Simulation summary

When Au substituting for Ag (next to 2 Ag, 5 Al and 5 Cu) in AgCu2Al (Pm) (12.5% Au) is calculated with DFT-r2SCAN, the density of states within about 0.4 eV of the Fermi energy is 0.265 states/eV per atom.
We ran DFT-r2SCAN on a Li atom occupying a Pd lattice site (site 1 of 2) in D022 NbPd3 (16.7% Li doping) and found that its density of states within about 0.4 eV of the Fermi energy is 0.582 states/eV per atom.
We ran DFT-HSE06 on an Au atom occupying a Pt lattice site (next to 6 Te) in mitrofanovite Pt3Te4 (on 1 of 12 sublattice sites) and found that its density of states within about 0.4 eV of the Fermi energy is 0.299 states/eV per atom.
We ran rMS-RPBEl on NbW3Se6Te2 (Pm, #6) and found that its density of states within about 0.4 eV of the Fermi energy is 0.311 states/eV per atom.
We ran BEEF-vdW on a Na substitutional in bcc Mo (on 1 of 32 sublattice sites) (remark: doubtful) and found that its density of states within about 0.4 eV of the Fermi energy is 0.625 states/eV per atom.
We ran DFT-PBEsol on Sc2VAlO6 (R3, #146) and found that its density of states within about 0.4 eV of the Fermi energy is 0.376 states/eV per atom, its degree of spin polarisation around EF is 99.99 % and its largest on-site spin moment is 1.492 μB.
When Ru9Ir5 (P3m1) is calculated with DFT-PBEsol, the density of states within about 0.4 eV of the Fermi energy is 0.868 states/eV per atom, the GH is 192.3 GPa, the Hill Young's modulus EH is 490.2 GPa, the C11 is 650.4 GPa, the C12 is 220.5 GPa and the C13 is 203.0 GPa.
When a Mo atom occupying a Cu lattice site in Ba2CuO3 (Immm, #71) (on 1 of 5 sublattice sites) is calculated with r2SCAN+SOC, the density of states within about 0.4 eV of the Fermi energy is 0.188 states/eV per atom.
When Ti2Co5Ag3 (P3m1) is calculated with DFT-PBEsol, the density of states within about 0.4 eV of the Fermi energy is 1.030 states/eV per atom, the degree of spin polarisation around EF is -45.56 % and the largest on-site spin moment is 1.702 μB.
When a neutral native Bi interstitial in La4BiAsSe2 (P2/m, #10) (calculated in a cell of 32 atoms) is calculated with HSE03, the density of states within about 0.4 eV of the Fermi energy is 0.376 states/eV per atom.
We ran DFT-HSE06 on neutral antisite Fe on the C sublattice in YScFe2CGe2 (Cm, #8) (calculated in a cell of 28 atoms) and found that its density of states within about 0.4 eV of the Fermi energy is 0.363 states/eV per atom.
We ran DFT-PBEsol on Nb4InGaB2 (P-6m2) and found that its density of states within about 0.4 eV of the Fermi energy is 0.328 states/eV per atom.